First-principles data

* TiCl3 adsorbed on Si/Ti-terminated Ti5Si3(0001): rev-vdW-DF2 (remark: the program warned about an electronic state) shortest bond between an Ti atom of the adsorbate and an Ti atom of the surface 2.63 Å, minimum adsorbate–surface Ti–Si distance 2.79 Å, minimum adsorbate–surface Cl–Ti distance 2.44 Å, titanium–chlorine bond length in the adsorbate 2.43 Å